Relaxed structures from a DFT study of Fe on Ga's site next to interstitial H in GaN (P63mc)

They can include metastable forms and reference structures, such as a clean host or a free molecule. Learned potentials proposed many of the starting structures, and made any amorphous part.

A periodic cell (FeGa149HN150, charge +1, net moment 5 μB), relaxed in HSE06:
301
Lattice="15.9242 0 0 -7.9621 13.7908 0 0 0 15.534" pbc="T T T"
Ga 3.196 1.844 0.002
Ga 6.374 1.84 0
Ga 9.549 1.84 0
Ga 12.727 1.844 0.002
Ga -1.603 4.605 0.002
Ga 1.602 4.605 0.002
Ga 4.78 4.599 -0.001
Ga 11.143 4.599 -0.001
Ga -3.189 7.359 0
Ga -0.001 7.357 -0.001
Ga 3.188 7.359 0
Ga -4.777 10.108 0
Ga 4.776 10.108 0
Ga 7.962 10.109 -0.001
Ga -6.368 12.859 0.002
Ga -3.183 12.87 -0.001
Ga 3.182 12.87 -0.001
Ga 6.367 12.859 0.002
H -0.001 1.839 1.156
N 7.962 4.597 1.95
N 6.369 7.355 1.95
N 9.554 7.355 1.95
N -1.593 10.113 1.95
N 1.592 10.113 1.95
N -0.001 12.872 1.95
N 3.181 1.836 1.953
N 6.37 1.84 1.951
N 9.553 1.84 1.951
N 12.742 1.836 1.953
N -1.59 4.596 1.953
N 1.588 4.596 1.953
N 4.773 4.595 1.952
N 11.15 4.595 1.952
N -3.187 7.355 1.951
N -0.001 7.354 1.952
N 3.186 7.355 1.951
N -4.778 10.112 1.951
N 4.777 10.112 1.951
N 7.961 10.118 1.952
N -6.37 12.875 1.953
N -3.186 12.872 1.952
N 3.185 12.872 1.952
N 6.368 12.875 1.953
N -0.001 1.839 2.166
Ga 1.638 0.893 2.641
Ga 4.784 0.918 2.59
Ga 7.962 0.918 2.587
Ga 11.139 0.918 2.59
Ga 14.285 0.893 2.641
Ga -0.001 3.731 2.641
Ga 3.185 3.678 2.595
Ga 6.37 3.679 2.587
Ga 9.553 3.679 2.587
Ga 12.738 3.678 2.595
Ga -1.596 6.443 2.59
Ga 1.595 6.443 2.59
Ga 4.778 6.436 2.587
Ga 7.961 6.436 2.587
Ga 11.145 6.436 2.587
Ga -3.185 9.194 2.587
Ga -0.001 9.196 2.586
Ga 3.183 9.194 2.587
Ga 6.369 9.192 2.587
Ga 9.554 9.192 2.587
Ga -4.773 11.946 2.59
Ga 4.772 11.946 2.59
Ga -1.591 11.951 2.586
Ga 1.59 11.951 2.586
Ga 7.961 11.951 2.595
N 4.776 0.921 4.542
N 7.962 0.919 4.539
N 11.147 0.921 4.542
N 3.182 3.676 4.548
N 6.369 3.678 4.539
N 9.554 3.678 4.539
N 12.741 3.676 4.548
N -1.594 6.434 4.542
N 1.593 6.434 4.542
N 4.777 6.436 4.539
N 7.962 6.436 4.539
N 11.146 6.436 4.539
N -3.185 9.194 4.539
N -0.001 9.194 4.538
N 3.184 9.194 4.539
N 6.369 9.194 4.539
N 9.554 9.194 4.539
N -4.779 11.952 4.542
N -1.593 11.952 4.538
N 1.592 11.952 4.538
N 4.778 11.952 4.542
N 7.961 11.955 4.548
N 1.599 0.915 4.576
N 14.324 0.915 4.576
N -0.001 3.685 4.576
Ga -0.001 1.839 5.198
Ga 3.192 1.84 5.195
Ga 6.372 1.84 5.175
Ga 9.551 1.84 5.175
Ga 12.731 1.84 5.195
Ga -1.598 4.603 5.195
Ga 1.597 4.603 5.195
Ga 4.78 4.599 5.175
Ga 7.962 4.598 5.174
Ga 11.143 4.599 5.175
Ga -3.188 7.357 5.175
Ga -0.001 7.358 5.175
Ga 3.186 7.357 5.175
Ga 6.37 7.355 5.174
Ga 9.553 7.355 5.174
Ga -4.777 10.11 5.175
Ga -1.593 10.113 5.174
Ga 1.591 10.113 5.174
Ga 4.776 10.11 5.175
Ga 7.962 10.109 5.175
Ga -6.368 12.864 5.195
Ga -3.183 12.87 5.175
Ga -0.001 12.871 5.174
Ga 3.182 12.87 5.175
Ga 6.366 12.864 5.195
N 3.185 1.838 7.147
N 6.37 1.84 7.127
N 9.553 1.84 7.127
N 12.738 1.838 7.147
N -1.593 4.598 7.147
N 1.591 4.598 7.147
N 4.779 4.598 7.127
N 7.962 4.597 7.127
N 11.144 4.598 7.127
N -3.187 7.356 7.127
N -0.001 7.357 7.127
N 3.186 7.356 7.127
N 6.37 7.355 7.127
N 9.553 7.355 7.127
N -4.778 10.112 7.127
N -1.593 10.113 7.127
N 1.592 10.113 7.127
N 4.777 10.112 7.127
N 7.962 10.11 7.127
N -6.369 12.871 7.147
N -3.184 12.87 7.127
N -0.001 12.871 7.127
N 3.182 12.87 7.127
N 6.368 12.871 7.147
N -0.001 1.839 7.153
Ga 1.593 0.919 7.778
Ga 4.785 0.915 7.762
Ga 7.962 0.918 7.762
Ga 11.138 0.915 7.762
Ga 14.33 0.919 7.778
Ga -0.001 3.679 7.778
Ga 3.192 3.682 7.764
Ga 6.371 3.678 7.762
Ga 9.552 3.678 7.762
Ga 12.731 3.682 7.764
Ga -1.594 6.445 7.762
Ga 1.593 6.445 7.762
Ga 4.778 6.437 7.762
Ga 7.962 6.436 7.763
Ga 11.145 6.437 7.762
Ga -3.185 9.194 7.762
Ga -0.001 9.196 7.763
Ga 3.183 9.194 7.762
Ga 6.368 9.192 7.762
Ga 9.555 9.192 7.762
Ga -4.77 11.947 7.762
Ga 4.769 11.947 7.762
Ga 7.962 11.943 7.764
Ga -1.591 11.951 7.763
Ga 1.59 11.951 7.763
N 4.784 0.915 9.714
N 7.962 0.918 9.715
N 11.139 0.915 9.714
N 3.192 3.682 9.714
N 6.37 3.677 9.716
N 9.553 3.677 9.716
N 12.731 3.682 9.714
N -1.593 6.444 9.714
N 1.592 6.444 9.714
N 4.777 6.437 9.716
N 7.962 6.436 9.716
N 11.146 6.437 9.716
N -3.184 9.195 9.715
N -0.001 9.195 9.717
N 3.183 9.195 9.715
N 6.368 9.193 9.716
N 9.555 9.193 9.716
N -4.771 11.948 9.714
N 4.769 11.948 9.714
N 7.962 11.943 9.714
N -1.592 11.951 9.717
N 1.591 11.951 9.717
N 1.588 0.921 9.751
N 14.335 0.921 9.751
N -0.001 3.674 9.751
Ga 3.206 1.846 10.333
Ga 12.717 1.846 10.333
Ga -1.61 4.612 10.333
Ga 1.609 4.612 10.333
Ga -6.366 12.849 10.333
Ga 6.365 12.849 10.333
Ga -0.001 1.839 10.366
Ga 6.375 1.84 10.35
Ga 9.548 1.84 10.35
Ga 4.785 4.602 10.352
Ga 7.962 4.598 10.352
Ga 11.138 4.602 10.352
Ga -3.189 7.359 10.35
Ga -0.001 7.361 10.352
Ga 3.188 7.359 10.35
Ga 6.37 7.354 10.352
Ga 9.553 7.354 10.352
Ga -4.776 10.108 10.35
Ga -1.592 10.113 10.352
Ga 1.591 10.113 10.352
Ga 4.775 10.108 10.35
Ga 7.962 10.103 10.352
Ga -3.181 12.869 10.352
Ga -0.001 12.871 10.352
Ga 3.179 12.869 10.352
N 6.376 1.842 12.304
N 9.547 1.842 12.304
N 3.218 1.85 12.286
N 12.705 1.85 12.286
N -1.62 4.621 12.286
N 1.619 4.621 12.286
N 4.781 4.599 12.306
N 7.962 4.598 12.305
N 11.142 4.599 12.306
N -3.192 7.36 12.304
N -0.001 7.356 12.307
N 3.191 7.36 12.304
N 6.37 7.354 12.305
N 9.553 7.354 12.305
N -4.777 10.105 12.304
N -1.593 10.113 12.306
N 1.592 10.113 12.306
N 4.776 10.105 12.304
N 7.961 10.108 12.306
N -6.363 12.836 12.286
N 6.362 12.836 12.286
N -3.185 12.871 12.307
N -0.001 12.872 12.306
N 3.184 12.871 12.307
N -0.001 1.839 12.442
Ga 1.702 0.856 12.866
Ga 4.802 0.917 12.945
Ga 7.961 0.918 12.943
Ga 11.121 0.917 12.945
Ga 14.221 0.856 12.866
Ga 3.197 3.685 12.942
Ga 6.374 3.68 12.943
Ga 9.549 3.68 12.943
Ga 12.726 3.685 12.942
Ga -0.001 3.805 12.866
Ga 4.781 6.438 12.943
Ga 7.961 6.436 12.942
Ga 11.142 6.438 12.943
Ga -1.603 6.459 12.945
Ga 1.602 6.459 12.945
Ga -3.184 9.194 12.943
Ga -0.001 9.198 12.943
Ga 3.183 9.194 12.943
Ga 6.369 9.189 12.943
Ga 9.554 9.189 12.943
Ga -4.763 11.931 12.945
Ga -1.589 11.95 12.943
Ga 1.588 11.95 12.943
Ga 4.761 11.931 12.945
Ga 7.962 11.938 12.942
Fe 0 1.839 14.648
N 1.644 0.889 14.848
N 14.28 0.89 14.848
N -0.001 3.737 14.848
N 4.782 0.921 14.896
N 7.961 0.919 14.895
N 11.141 0.921 14.896
N 3.182 3.676 14.894
N 6.369 3.678 14.896
N 9.554 3.678 14.896
N 12.741 3.676 14.894
N -1.597 6.44 14.896
N 1.596 6.44 14.896
N 4.777 6.435 14.896
N 7.961 6.436 14.895
N 11.146 6.435 14.896
N -3.185 9.194 14.895
N -0.001 9.194 14.895
N 3.184 9.194 14.895
N 6.369 9.194 14.896
N 9.554 9.194 14.896
N -4.776 11.947 14.896
N 4.775 11.947 14.896
N -1.593 11.952 14.895
N 1.592 11.952 14.895
N 7.962 11.955 14.894
Ga 7.962 4.599 15.532
Ga 6.371 7.354 15.532
Ga 9.552 7.354 15.532
Ga -1.593 10.113 15.532
Ga 1.591 10.113 15.532
Ga -0.001 12.871 15.532

A periodic cell (FeGa149HN150, net moment 4 μB), relaxed in HSE06:
301
Lattice="15.9242 0 0 -7.9621 13.7908 0 0 0 15.534" pbc="T T T"
Ga 3.268 1.847 0.001
Ga 6.391 1.839 -0.001
Ga 9.54 1.841 0.001
Ga 12.676 1.84 0.002
Ga 1.589 4.601 0.004
Ga 7.957 4.601 -0.001
Ga 11.131 4.606 -0.001
Ga -1.626 4.65 0.001
Ga -3.195 7.365 0.001
Ga 3.186 7.358 0
Ga 6.368 7.355 -0.001
Ga 9.548 7.357 -0.001
Ga -4.767 10.094 -0.001
Ga 1.594 10.111 -0.001
Ga 4.775 10.109 0
Ga -6.336 12.795 0.001
Ga 6.364 12.871 0.004
Fe -0.526 2.141 0.207
N 3.184 1.839 1.945
N -6.371 12.871 1.945
N -3.185 12.871 1.948
N 6.368 1.84 1.952
N 9.546 1.841 1.955
N 12.721 1.838 1.963
N -1.601 4.612 1.963
N 1.589 4.6 1.96
N 4.773 4.597 1.951
N 7.958 4.599 1.952
N 11.14 4.6 1.954
N -3.192 7.36 1.955
N -0.002 7.357 1.954
N 3.185 7.356 1.954
N 6.367 7.356 1.952
N 9.55 7.357 1.952
N -4.779 10.113 1.952
N -1.594 10.113 1.951
N 1.592 10.113 1.953
N 4.775 10.112 1.954
N 7.96 10.116 1.951
N -0.001 12.872 1.951
N 3.182 12.871 1.954
N 6.365 12.872 1.96
N -0.023 1.852 2.059
Ga 1.582 0.925 2.579
Ga 4.777 0.917 2.589
Ga 7.958 0.918 2.59
Ga 11.133 0.917 2.596
Ga 14.307 0.909 2.631
Ga -0.004 3.703 2.631
Ga 3.18 3.679 2.589
Ga 6.367 3.678 2.587
Ga 9.549 3.679 2.59
Ga 12.733 3.68 2.592
Ga -1.598 6.448 2.596
Ga 1.592 6.44 2.59
Ga 4.775 6.436 2.588
Ga 7.959 6.437 2.588
Ga 11.142 6.438 2.59
Ga -3.187 9.197 2.59
Ga 0 9.195 2.588
Ga 3.184 9.194 2.59
Ga 6.368 9.194 2.588
Ga 9.552 9.195 2.587
Ga 4.773 11.949 2.59
Ga -4.776 11.952 2.589
Ga -1.592 11.951 2.586
Ga 1.591 11.951 2.588
Ga 7.958 11.954 2.589
N 1.594 0.918 4.54
N 4.776 0.919 4.54
N 7.959 0.918 4.542
N 11.14 0.919 4.548
N 3.182 3.678 4.542
N 6.368 3.678 4.54
N 9.551 3.678 4.542
N 12.736 3.679 4.547
N -1.596 6.441 4.548
N 1.592 6.439 4.544
N 4.776 6.436 4.541
N 7.96 6.436 4.541
N 11.144 6.437 4.542
N -3.186 9.196 4.542
N -0.001 9.195 4.542
N 3.183 9.194 4.542
N 6.368 9.194 4.541
N 9.553 9.194 4.54
N -4.779 11.952 4.54
N -1.593 11.952 4.539
N 1.591 11.951 4.541
N 4.774 11.95 4.544
N 7.96 11.953 4.542
N 14.317 0.915 4.573
N -0.004 3.692 4.573
Ga -0.002 1.839 5.174
Ga 3.182 1.838 5.176
Ga 6.368 1.84 5.175
Ga 9.549 1.84 5.18
Ga 12.728 1.842 5.19
Ga -1.601 4.604 5.19
Ga 1.595 4.603 5.188
Ga 4.776 4.597 5.175
Ga 7.96 4.598 5.177
Ga 11.143 4.599 5.178
Ga -3.189 7.358 5.18
Ga -0.001 7.357 5.18
Ga 3.184 7.356 5.178
Ga 6.368 7.355 5.177
Ga 9.552 7.356 5.177
Ga -4.779 10.113 5.175
Ga -1.593 10.114 5.177
Ga 1.591 10.113 5.178
Ga 4.775 10.112 5.178
Ga 7.961 10.113 5.175
Ga -6.371 12.873 5.176
Ga -3.185 12.871 5.173
Ga -0.001 12.87 5.177
Ga 3.182 12.87 5.18
Ga 6.365 12.865 5.188
N 0 1.838 7.131
N 3.186 1.838 7.13
N 6.371 1.839 7.127
N 9.553 1.839 7.132
N 12.736 1.84 7.14
N -1.596 4.598 7.14
N 1.593 4.599 7.137
N 4.778 4.598 7.127
N 7.961 4.597 7.129
N 11.144 4.598 7.131
N -3.186 7.355 7.132
N 0 7.355 7.132
N 3.185 7.355 7.131
N 6.369 7.355 7.129
N 9.553 7.355 7.129
N -4.778 10.111 7.127
N -1.592 10.112 7.129
N 1.592 10.113 7.131
N 4.777 10.112 7.131
N 7.961 10.111 7.127
N -6.369 12.87 7.13
N -3.183 12.869 7.125
N 0.001 12.87 7.129
N 3.184 12.87 7.132
N 6.368 12.869 7.137
Ga 1.592 0.919 7.764
Ga 4.78 0.917 7.758
Ga 7.962 0.918 7.764
Ga 11.144 0.918 7.769
Ga 14.332 0.92 7.767
Ga -0.001 3.676 7.767
Ga 3.187 3.679 7.762
Ga 6.369 3.678 7.764
Ga 9.553 3.678 7.766
Ga 12.735 3.679 7.771
Ga -1.593 6.438 7.769
Ga 1.593 6.437 7.769
Ga 4.777 6.436 7.765
Ga 7.961 6.436 7.765
Ga 11.145 6.436 7.766
Ga -3.185 9.193 7.764
Ga 0 9.193 7.767
Ga 3.185 9.193 7.767
Ga 6.369 9.193 7.765
Ga 9.554 9.193 7.764
Ga -4.774 11.949 7.758
Ga 4.775 11.95 7.769
Ga 7.961 11.948 7.762
Ga -1.591 11.95 7.764
Ga 1.592 11.951 7.767
N 1.597 0.916 9.719
N 4.787 0.915 9.709
N 7.965 0.917 9.716
N 11.147 0.917 9.72
N 14.334 0.919 9.721
N 0.001 3.675 9.721
N 3.188 3.68 9.712
N 6.371 3.677 9.716
N 9.554 3.677 9.718
N 12.737 3.678 9.72
N -1.591 6.436 9.72
N 1.593 6.436 9.72
N 4.778 6.435 9.718
N 7.962 6.435 9.718
N 11.146 6.435 9.718
N -3.182 9.191 9.716
N 0.002 9.192 9.72
N 3.186 9.193 9.72
N 6.37 9.193 9.718
N 9.555 9.192 9.716
N -4.769 11.945 9.709
N -1.588 11.949 9.717
N 7.961 11.946 9.712
N 1.595 11.95 9.72
N 4.777 11.95 9.72
Ga 3.199 1.841 10.333
Ga 6.375 1.838 10.349
Ga -4.775 10.108 10.349
Ga -6.365 12.857 10.333
Ga -3.18 12.868 10.349
Ga 0.002 1.837 10.357
Ga 9.556 1.839 10.353
Ga 12.739 1.839 10.353
Ga -1.594 4.596 10.353
Ga 1.595 4.596 10.352
Ga 4.779 4.597 10.353
Ga 7.962 4.597 10.353
Ga 11.145 4.597 10.355
Ga -3.185 7.353 10.353
Ga 0.001 7.354 10.357
Ga 3.185 7.354 10.356
Ga 6.37 7.354 10.354
Ga 9.554 7.354 10.353
Ga -1.59 10.111 10.353
Ga 1.594 10.112 10.355
Ga 4.778 10.112 10.356
Ga 7.962 10.11 10.353
Ga 0.003 12.87 10.353
Ga 3.186 12.87 10.357
Ga 6.371 12.869 10.352
N 0.016 1.829 12.32
N 3.213 1.843 12.279
N 6.38 1.84 12.301
N 9.556 1.84 12.305
N 12.739 1.842 12.303
N -1.596 4.595 12.303
N 1.599 4.595 12.303
N 4.78 4.597 12.307
N 7.962 4.598 12.306
N 11.143 4.599 12.307
N -3.186 7.352 12.305
N 0.002 7.352 12.31
N 3.186 7.354 12.308
N 6.369 7.355 12.307
N 9.553 7.354 12.306
N -4.773 10.103 12.301
N -1.589 10.109 12.306
N 1.594 10.111 12.308
N 4.778 10.112 12.308
N 7.963 10.11 12.307
N -6.36 12.844 12.279
N -3.179 12.867 12.303
N 0.004 12.87 12.306
N 3.188 12.87 12.31
N 6.374 12.866 12.303
Ga 1.632 0.896 12.859
Ga 4.795 0.916 12.934
Ga 7.968 0.918 12.94
Ga 11.147 0.919 12.941
Ga 14.329 0.914 12.943
Ga 0.003 3.681 12.943
Ga 3.188 3.675 12.936
Ga 6.372 3.677 12.941
Ga 9.553 3.678 12.943
Ga 12.736 3.679 12.941
Ga -1.593 6.434 12.941
Ga 1.595 6.432 12.947
Ga 4.778 6.435 12.943
Ga 7.961 6.436 12.942
Ga 11.145 6.436 12.943
Ga -3.181 9.188 12.94
Ga 0.003 9.191 12.944
Ga 3.186 9.192 12.944
Ga 6.37 9.193 12.943
Ga 9.556 9.192 12.941
Ga -4.766 11.938 12.934
Ga -1.586 11.948 12.941
Ga 1.596 11.95 12.944
Ga 7.965 11.95 12.936
Ga 4.781 11.951 12.947
N 1.836 0.778 14.792
N 4.824 0.91 14.888
N 7.966 0.915 14.893
N 11.111 0.914 14.894
N 14.231 0.877 14.869
N 3.184 3.673 14.894
N 6.368 3.677 14.896
N 9.545 3.679 14.897
N 12.718 3.689 14.896
N -0.015 3.785 14.87
N 1.6 6.444 14.9
N 4.777 6.436 14.896
N 7.959 6.437 14.896
N 11.14 6.442 14.897
N -1.606 6.468 14.894
N -3.179 9.192 14.893
N 0.004 9.193 14.897
N 3.186 9.193 14.897
N 6.369 9.192 14.896
N 9.553 9.194 14.896
N -4.746 11.915 14.888
N -1.582 11.945 14.894
N 1.594 11.948 14.897
N 4.774 11.94 14.9
N 7.965 11.954 14.894
H 1.001 1.26 15.111
Ga 4.777 4.601 15.531
Ga 0.003 7.356 15.532
Ga -1.588 10.109 15.531
Ga 7.958 10.11 15.531
Ga -3.17 12.862 15.528
Ga 0.005 12.868 15.531
Ga 3.184 12.867 15.532

A periodic cell (FeGa149HN150, charge +1, net moment 5 μB), relaxed in DD-r2SCAN (18.4% exact exchange):
301
Lattice="15.8551 0 0 -7.9275 13.7309 0 0 0 15.4707" pbc="T T T"
Ga 3.183 1.836 0.005
Ga 6.346 1.833 0.003
Ga 9.506 1.833 0.003
Ga 12.67 1.836 0.005
Ga -1.598 4.586 0.005
Ga 1.595 4.586 0.005
Ga 4.759 4.579 0.002
Ga 7.926 4.579 0
Ga 11.093 4.579 0.002
Ga -3.177 7.327 0.003
Ga -0.001 7.326 0.001
Ga 3.174 7.327 0.002
Ga 6.342 7.323 0
Ga 9.51 7.323 0
Ga -4.757 10.064 0.003
Ga -1.587 10.07 0.001
Ga 1.584 10.07 0
Ga 4.754 10.064 0.003
Ga 7.926 10.065 0.002
Ga -6.341 12.802 0.005
Ga -3.17 12.814 0.001
Ga -0.001 12.815 0
Ga 3.167 12.815 0.001
Ga 6.338 12.802 0.005
H -0.002 1.831 1.151
N 3.167 1.829 1.947
N 6.341 1.832 1.946
N 9.511 1.832 1.946
N 12.685 1.829 1.947
N -1.584 4.576 1.947
N 1.581 4.576 1.947
N 4.751 4.575 1.946
N 7.926 4.578 1.944
N 11.101 4.575 1.946
N -3.174 7.324 1.946
N -0.001 7.322 1.946
N 3.171 7.324 1.946
N 6.341 7.323 1.944
N 9.511 7.323 1.944
N -4.759 10.068 1.946
N -1.587 10.069 1.944
N 1.584 10.069 1.944
N 4.756 10.068 1.946
N 7.926 10.074 1.946
N -6.343 12.819 1.947
N -3.173 12.816 1.946
N -0.001 12.816 1.944
N 3.171 12.816 1.946
N 6.34 12.819 1.947
N -0.001 1.831 2.158
Ga 1.631 0.889 2.632
Ga 4.763 0.915 2.582
Ga 7.926 0.915 2.58
Ga 11.089 0.915 2.582
Ga 14.221 0.889 2.632
Ga -0.001 3.716 2.632
Ga 3.17 3.662 2.588
Ga 6.342 3.663 2.579
Ga 9.511 3.663 2.579
Ga 12.682 3.662 2.588
Ga -1.59 6.415 2.582
Ga 1.587 6.415 2.582
Ga 4.757 6.408 2.579
Ga 7.926 6.408 2.579
Ga 11.096 6.408 2.579
Ga -3.172 9.155 2.58
Ga -0.001 9.156 2.578
Ga 3.169 9.155 2.58
Ga 6.341 9.153 2.579
Ga 9.511 9.153 2.579
Ga -4.753 11.894 2.582
Ga -1.585 11.899 2.578
Ga 1.583 11.899 2.578
Ga 4.75 11.894 2.582
Ga 7.926 11.9 2.588
N 4.754 0.917 4.526
N 7.926 0.915 4.523
N 11.098 0.917 4.526
N 3.167 3.66 4.532
N 6.341 3.662 4.522
N 9.512 3.662 4.522
N 12.685 3.66 4.532
N -1.588 6.407 4.526
N 1.585 6.407 4.526
N 4.755 6.408 4.522
N 7.926 6.408 4.522
N 11.097 6.408 4.522
N -3.172 9.154 4.523
N -0.001 9.154 4.522
N 3.169 9.154 4.523
N 6.341 9.154 4.522
N 9.512 9.154 4.522
N -4.759 11.9 4.526
N -1.587 11.9 4.522
N 1.584 11.9 4.522
N 4.757 11.9 4.526
N 7.926 11.903 4.532
N 1.591 0.912 4.559
N 14.261 0.912 4.559
N -0.001 3.67 4.559
Ga -0.001 1.831 5.179
Ga 3.177 1.833 5.177
Ga 6.343 1.832 5.156
Ga 9.509 1.832 5.156
Ga 12.675 1.833 5.177
Ga -1.592 4.583 5.177
Ga 1.589 4.583 5.176
Ga 4.758 4.579 5.156
Ga 7.926 4.578 5.156
Ga 11.094 4.579 5.156
Ga -3.175 7.325 5.156
Ga -0.001 7.326 5.156
Ga 3.172 7.325 5.156
Ga 6.341 7.323 5.156
Ga 9.511 7.323 5.156
Ga -4.758 10.067 5.156
Ga -1.586 10.07 5.156
Ga 1.584 10.07 5.156
Ga 4.755 10.067 5.156
Ga 7.926 10.066 5.156
Ga -6.341 12.808 5.177
Ga -3.17 12.814 5.156
Ga -0.001 12.815 5.156
Ga 3.167 12.814 5.156
Ga 6.338 12.808 5.177
N -0.001 1.831 7.126
N 3.17 1.83 7.12
N 6.342 1.832 7.1
N 9.51 1.832 7.1
N 12.682 1.83 7.12
N -1.586 4.578 7.12
N 1.583 4.578 7.12
N 4.758 4.579 7.1
N 7.926 4.578 7.1
N 11.095 4.579 7.1
N -3.174 7.324 7.1
N -0.001 7.326 7.1
N 3.171 7.324 7.1
N 6.341 7.323 7.1
N 9.511 7.323 7.1
N -4.758 10.068 7.1
N -1.587 10.07 7.1
N 1.584 10.07 7.1
N 4.755 10.068 7.1
N 7.926 10.067 7.1
N -6.342 12.816 7.12
N -3.171 12.815 7.1
N -0.001 12.816 7.1
N 3.168 12.815 7.1
N 6.34 12.816 7.12
Ga 1.585 0.915 7.75
Ga 4.763 0.912 7.733
Ga 7.926 0.915 7.733
Ga 11.089 0.912 7.733
Ga 14.268 0.915 7.75
Ga -0.001 3.663 7.75
Ga 3.177 3.666 7.735
Ga 6.343 3.662 7.733
Ga 9.509 3.662 7.733
Ga 12.675 3.666 7.735
Ga -1.588 6.417 7.733
Ga 1.585 6.417 7.733
Ga 4.757 6.41 7.733
Ga 7.926 6.408 7.734
Ga 11.096 6.41 7.733
Ga -3.172 9.155 7.733
Ga -0.001 9.157 7.734
Ga 3.169 9.155 7.733
Ga 6.34 9.152 7.733
Ga 9.512 9.152 7.733
Ga -4.75 11.895 7.733
Ga -1.585 11.899 7.734
Ga 1.582 11.899 7.734
Ga 4.748 11.895 7.733
Ga 7.926 11.891 7.735
N 1.58 0.918 9.714
N 4.763 0.911 9.677
N 7.926 0.914 9.677
N 11.09 0.911 9.677
N 14.272 0.918 9.714
N -0.001 3.657 9.714
N 3.177 3.666 9.677
N 6.342 3.662 9.679
N 9.51 3.662 9.679
N 12.675 3.666 9.677
N -1.587 6.417 9.677
N 1.584 6.417 9.677
N 4.756 6.409 9.679
N 7.926 6.408 9.679
N 11.097 6.409 9.679
N -3.171 9.155 9.677
N -0.001 9.156 9.679
N 3.168 9.155 9.677
N 6.34 9.153 9.679
N 9.513 9.153 9.679
N -4.751 11.896 9.677
N -1.586 11.9 9.679
N 1.583 11.9 9.679
N 4.748 11.896 9.677
N 7.926 11.891 9.677
Ga -0.001 1.831 10.33
Ga 3.191 1.839 10.294
Ga 6.346 1.832 10.311
Ga 9.506 1.832 10.311
Ga 12.661 1.839 10.294
Ga -1.604 4.592 10.294
Ga 1.602 4.592 10.294
Ga 4.764 4.582 10.313
Ga 7.926 4.579 10.312
Ga 11.089 4.582 10.313
Ga -3.176 7.328 10.311
Ga -0.001 7.329 10.313
Ga 3.173 7.328 10.311
Ga 6.342 7.323 10.312
Ga 9.511 7.323 10.312
Ga -4.756 10.064 10.311
Ga -1.586 10.07 10.312
Ga 1.584 10.07 10.312
Ga 4.753 10.064 10.311
Ga 7.926 10.06 10.313
Ga -6.339 12.793 10.294
Ga -3.168 12.813 10.313
Ga -0.001 12.815 10.312
Ga 3.165 12.813 10.313
Ga 6.337 12.793 10.294
N 3.204 1.843 12.238
N 12.649 1.843 12.238
N -1.614 4.601 12.238
N 1.611 4.601 12.238
N -6.337 12.78 12.238
N 6.334 12.78 12.238
N 6.348 1.834 12.256
N 9.504 1.834 12.256
N 4.76 4.58 12.258
N 7.926 4.579 12.257
N 11.092 4.58 12.258
N -3.179 7.328 12.256
N -0.001 7.324 12.26
N 3.176 7.328 12.256
N 6.342 7.323 12.257
N 9.51 7.323 12.257
N -4.757 10.062 12.256
N -1.587 10.069 12.258
N 1.585 10.069 12.258
N 4.754 10.062 12.256
N 7.926 10.064 12.258
N -3.172 12.816 12.26
N -0.001 12.816 12.258
N 3.169 12.816 12.26
N -0.001 1.831 12.396
Ga 1.695 0.852 12.816
Ga 14.158 0.852 12.816
Ga -0.001 3.79 12.816
Ga 4.781 0.913 12.895
Ga 7.926 0.915 12.893
Ga 11.071 0.913 12.895
Ga 3.182 3.669 12.892
Ga 6.345 3.664 12.893
Ga 9.507 3.664 12.893
Ga 12.67 3.669 12.892
Ga -1.598 6.432 12.895
Ga 1.595 6.432 12.895
Ga 4.759 6.411 12.893
Ga 7.926 6.408 12.892
Ga 11.093 6.411 12.893
Ga 6.34 9.149 12.893
Ga 9.512 9.149 12.893
Ga -3.171 9.155 12.893
Ga -0.001 9.158 12.893
Ga 3.169 9.155 12.893
Ga -4.743 11.879 12.895
Ga -1.583 11.898 12.893
Ga 1.581 11.898 12.893
Ga 4.74 11.879 12.895
Ga 7.926 11.886 12.892
Fe -0.001 1.831 14.597
N 1.64 0.883 14.79
N 4.761 0.917 14.838
N 7.926 0.915 14.837
N 11.091 0.917 14.838
N 14.212 0.883 14.79
N -0.001 3.727 14.79
N 3.167 3.66 14.835
N 6.341 3.662 14.837
N 9.512 3.662 14.837
N 12.685 3.66 14.835
N -1.591 6.413 14.838
N 1.588 6.413 14.838
N 4.755 6.408 14.837
N 7.926 6.408 14.836
N 11.097 6.408 14.837
N -3.172 9.155 14.837
N -0.001 9.154 14.837
N 3.169 9.155 14.837
N 6.341 9.154 14.837
N 9.511 9.154 14.837
N -4.756 11.894 14.838
N -1.587 11.9 14.837
N 1.584 11.9 14.837
N 4.753 11.894 14.838
N 7.926 11.903 14.835
